formula; symmetry; functional; volume [Å³/atom]
BeCd2S3; Cmc2_1, no. 36; PBEsol; 20